| formula | space group | system | theory | remark | result | lab value |
|---|---|---|---|---|---|---|
| Ta2NbV3N6 | P31m | - | PBEsol | - | cell volume per atom 11.6 Å^3/atom | - |
| GaSb | - | (110)-oriented surface, 13.2 Å thick film | HSE03 | - | electron affinity (EA) 3.90 eV | electron affinity 4.06 eV (single crystal, (110) face, photoelectric threshold minus gap) |
| Ag5Pb2O6 | No. 162 | point defect Ag_Pb^{×}, relative to the pure elements, supercell of 26 atoms | r2SCAN | - | formation energy E_f 3.02 eV | - |
| InAlPSb | R3m | (11-20) surface, 6.4 Å film | revTPSS | - | electron affinity (EA) 4.69 eV | - |
| infinite-layer CaCuO2 | - | point defect Sb_Ca, 1 of 8 replaced | SevenNet-0 (machine-learned potential) | - | ΔE_sub 4.04 eV | - |
| SnZnSe2 | No. 160 | sheet, 2 monolayers | HSE06@PBE | - | theoretical energy band gap 1.37 eV | - |
| Ga4SeS3 | No. 8 | - | r2SCAN+D3(BJ) | - | formation energy from the elements -0.78 eV per atom | - |
| Mg6AsP3 | No. 166 | - | PBEsol | - | bulk modulus K 58 GPa | - |
| HfZr2CN2 | Immm | (010) surface, 9.2 Å film | r2SCAN | doubtful: it includes the strain energy of another functional's geometry | specific surface energy 1.64 J/m^2 | - |
| ZrNi5 | No. 216 | - | PBE | doubtful | N(E) within ~0.4 eV of E_F 1.058 states/eV per atom | - |
| α-Fe | - | - | PBEsol | - | magnetization M 2.16 μB/atom | saturation moment per atom 2.2 μB (bulk) |
| Ge4H | - | sheet, Br-terminated in place of the outermost H | PBE | - | nearest-neighbor distance averaged over all atoms 2.427 Å; thickness t measured between outermost atomic centres 15.46 Å; distance from a substituted site to the nearest host atom in the film 2.334 Å | - |